When Mg2NbRh3 (P-3m1) is calculated with r²SCAN, the formation energy is -0.60 eV/atom.
We ran r²SCAN on K2Na2ThO4 (C2/m) and found that its electron density of states mass is 0.65 m_e, its effective density of conduction states at 300 K is 1.3e+19 per cm³, its distance to the next conduction band is 2.47 eV, its hole mass is 7.3 m_e, its hole density of states mass is 14 m_e and its effective density of valence states at 300 K is 1.4e+21 per cm³.
When Ca2Pt3Sn5 (Pnma) is calculated with r²SCAN, the formation energy is -0.77 eV/atom.
When MnNi5Al4 (P4/mmm) is calculated with r²SCAN, the mean Bader charge (Mn) is 0.61 e, the mean Bader charge (Ni) is -1.61 e and the mean Bader charge (Al) is 1.87 e.
We ran r²SCAN on CaZr4S8 (R-3m) and found that its interband ε2 (0.5 eV) is 7.1, its interband ε2 (0.75 eV) is 1.1, its interband ε2 (1 eV) is 0.21, its interband ε2 (1.25 eV) is 0.05, its interband ε2 (1.5 eV) is 0.07 and its interband ε2 (2 eV) is 0.13.
When Ni5Si3 (Cmmm) is calculated with r²SCAN, the plasma frequency is 5.30 eV, the rms Fermi velocity is 5.41 ×10⁵ m/s, the resistivity times mean free path is 9.78 ×10⁻¹⁶ Ω m², the lowest plasma frequency is 4.62 eV, the highest plasma frequency is 6.04 eV and the resistivity times mean free path along best axis is 7.50 ×10⁻¹⁶ Ω m².
We ran r²SCAN on Ca6PdAg5 (Cmmm) and found that its permittivity at 633 nm (ε1) is -11 and its permittivity at 633 nm (ε2) is 7.3.
We ran r²SCAN on LaTa2Fe9 (R-3m) and found that its states at the Fermi level per eV per atom of its element (La 5d) is 0.31, its states at the Fermi level per eV per atom of its element (La 4f) is 0.052, its states at the Fermi level per eV per atom of its element (Ta 5d) is 0.79 and its states at the Fermi level per eV per atom of its element (Fe 3d) is 0.49.